Calculated properties

Calculations on the (11-20) facet of rhombohedral zinc silicon nitride (R-3m) (film 5.7 angstroms in thickness) with GGA-PBE yield an electron affinity (EA) of 4.29 eV.
With LDA, we obtain for a 2D form of 1T-hafnium(IV) selenide (4-layer-thick film) an electron affinity (EA) of 5.36 eV.
With HSE06@PBE, we obtain for the (010) facet of orthorhombic ditantalum pentoxide (Pmmn) (film 19.7 angstroms in thickness) an electron affinity (EA) of 3.90 eV. In the lab, Ta2O5 (phase not stated) shows an electron affinity of 3.3 eV.
Calculations on a 2D form of rhombohedral Ga₂TeSe (R3m) (3-layer-thick film) with r2SCAN+D3(BJ) (remark: doubtful) yield an electron affinity (EA) of 3.66 eV.
Calculations on the (010) surface of BGaAlP3 (Imm2) (7.2 Å film) with HSE06@PBE yield an electron affinity (EA) of 4.45 eV.
Calculations on a slab model of the (010) surface of calcium difluoride (thickness ~8 Å, H replacing the outermost F atoms) with GGA-PBE yield an electron affinity (EA) of 2.18 eV.
Calculations on the (0001) facet of alpha-quartz germanium(IV) oxide (P3₁21) (film 13.4 angstroms in thickness) with HSE06@PBE yield an electron affinity (EA) of 4.71 eV.
With GGA-PBEsol, we obtain for the (100) facet of Ruddlesden–Popper KLaTiO₄ (film 7.6 angstroms in thickness) an electron affinity (EA) of 1.65 eV.
Calculations on the (110) facet of tetragonal YScN₂ (P4/mmm) (film 4.7 angstroms in thickness) with GGA-PBE yield an electron affinity (EA) of 2.40 eV.
With LAK, we obtain for the (110) surface of Na2PS3 (C2/m) (16.7 Å film) an electron affinity (EA) of 1.86 eV.
With vdW-DF-C09, we obtain for the (0001) surface of hexagonal diamond Sn (P63/mmc) (7.6 Å film, hydrogen-capped) an electron affinity (EA) of 4.45 eV.
Calculations on a sheet of HAlO2 with r2SCAN+D4 yield an electron affinity (EA) of 0.97 eV.
Calculations on the (010) surface of Sn2GeSiO8 (Cmm2) (9.6 Å film) with GGA-PBE yield an electron affinity (EA) of 6.31 eV.
With GGA-PBE, we obtain for the (11-20) facet of CuPt-type InAlP₂ (film 4.1 angstroms in thickness) an electron affinity (EA) of 3.66 eV.
Calculations on a 2D form of monoclinic BiSbSeTe₂ (C2/m) (2-layer-thick film) with BLYP+D3(BJ) yield an electron affinity (EA) of 4.13 eV.
Calculations on the (100) facet of tetragonal NaZnP (P4/nmm) (film 10.0 angstroms in thickness) with PBE+D3 yield an electron affinity (EA) of 2.92 eV.